Simulation summary

B-terminated ZrB2(0001) (aluminium diboride type)–Ir(111) interface by r2SCAN+rVV10 => spacing 1.90 Å
Y2SiO5(001) (X2 oxyorthosilicate type)–In(101) interface by r2SCAN+rVV10 => spacing 2.35 Å
Li(110) on ScN(001) (rock salt structure) by r2SCAN+rVV10 => spacing 2.34 Å
Sn(100) on HfO2(001) (tetragonal zirconia structure) by r2SCAN+rVV10 => spacing 2.58 Å
W(110) on In2O3(110) (bixbyite structure) by r2SCAN+rVV10 (remark: the interface didn't stay intact) => spacing 1.31 Å
SrF2(110) (fluorite type)–W(110) interface by r2SCAN+rVV10 => spacing 2.20 Å
LaScO3(010) (orthorhombic perovskite type)–RuAl(110) interface by r2SCAN+rVV10 => spacing 1.52 Å
W(110) on MgO(001) (rock salt structure) by r2SCAN+rVV10 => spacing 2.53 Å